{"formula": "VPd", "case": "(001) slab, approximately 12 Å thick, with Co on the outermost Pd sites", "xc": "vdW-DF-cx", "electronic DOS in a window of about ±0.2 eV centered on the Fermi energy [states/eV per atom]": 1.239}
{"formula": "D019 MoCo3", "xc": "r²SCAN-L", "electronic DOS in a window of about ±0.4 eV centered on the Fermi energy [states/eV per atom]": 0.830, "spin polarization near EF [%]": 1.62, "highest spin magnetic moment among all atomic sites [μ_B]": 0.441}